compound  space group  system  theory  remark  formation enthalpy [eV]
HfZrV4  F-43m  neutral Zr-on-V antisite, 24-atom cell, from the pure elements  PET-OMat-S (machine-learned potential)  -  0.67
Al2CuMo5  P-4m2  neutral Cu_Al, 32-atom cell, from the pure elements  N12  doubtful: it includes the strain energy of another functional's geometry  1.39
Mo6WTa  P4/mmm  neutral Ta_Mo (site 3 of 3), 32-atom cell, from the pure elements  r2SCAN+SOC  doubtful: it includes the strain energy of another functional's geometry  -0.23
TlKSe2  I4/mcm  neutral Ne_i, 32-atom cell, from the pure elements  DFT (PBEsol)  -  1.25